cyclo[C(CH3)(O)CHCCCH]* → CH3C(O)CHCCCH* on Rh(100) by r2SCAN+rVV10//rev-vdW-DF2 (remark: the same calculation in rev-vdW-DF2 missed its lab check) → activation barrier from the adsorbed reactant 1.19 eV
surface reaction CH2N(CH2)CH2* → CH2NCH2* + CH2* on η2 CuAl(001) (Al/Cu termination, b < c < a setting) by RPBE//rev-vdW-DF2 (remark: a much lower path may exist) → activation barrier from the adsorbed reactant 1.70 eV
Al(CH3)3(a) → Al(CH3)2(a) + CH3(a) on aluminum-precovered molybdenum (321) at 5.4 Al nm⁻², A = 1.11 nm² by RPBE//rev-vdW-DF2 (remark: an adsorbed state may be short-lived; it may split as it lands; the barrier may be too low, as DFT didn't follow the whole path) → activation barrier from the adsorbed reactant 0.05 eV
surface reaction SiH3Cl_ad → SiH3_ad + Cl_ad on Si-terminated MoSi2(112) (tetragonal phase) in the presence of 6.5 coadsorbed Br per nm², A = 1.24 nm² by r2SCAN+rVV10//rev-vdW-DF2 (remark: the same calculation in rev-vdW-DF2 missed its lab check on clean surfaces' barriers; the surface itself rearranges; the layer has a lower arrangement that the search missed; the barrier may be too high, as the path starts above the reactants' lowest state; the layer rearranges into a higher form than its reference, and a lower one may exist) → activation barrier from the adsorbed reactant 2.22 eV
CH3OH(a) → CH3(a) + OH(a) on oxygen-precovered ruthenium (0001) at 11.8 O nm⁻², A = 1.02 nm² by RPBE//rev-vdW-DF2 (remark: the barrier may be too high, as the path starts above the reactants' lowest state) → activation barrier from the adsorbed reactant 2.48 eV, reverse activation barrier from the separately adsorbed products 1.89 eV, energy of the transition state relative to the gas-phase reactant 2.50 eV, energy of the transition state less that on the clean surface, both relative to the gas 0.80 eV
the reaction Hf(cyclo[CCHCHCHCH])(Cp)* → Hf(cyclo[CCHCHCHCH])* + (Cp)* on Hf/N-terminated HfN(100) by optB88-vdW//rev-vdW-DF2 (remark: the same calculation in rev-vdW-DF2 missed its lab check; DFT didn't follow the whole path) → activation barrier from the adsorbed reactant 1.25 eV
surface dissociation step CO2* + * → CO* + O* on Al/Ru-terminated RuAl(110) by optB88-vdW//rev-vdW-DF2 (remark: the same calculation in rev-vdW-DF2 missed its lab check) → activation barrier from the adsorbed reactant 0.08 eV, energy of the transition state relative to the gas-phase reactant -0.57 eV
Ir(acac)3* -> Ir(CH3C(O)CC(CH3)O)(acac)2* + H* on Ir(111), CH3 precoverage 3.7 per nm², 1.61 nm² cell, acac: acetylacetonate by optB88-vdW//rev-vdW-DF2 (remark: the same calculation in rev-vdW-DF2 missed its lab check on clean surfaces' barriers) → activation barrier from the adsorbed reactant 0.50 eV, energy of the transition state less that on the clean surface, both relative to the gas 0.61 eV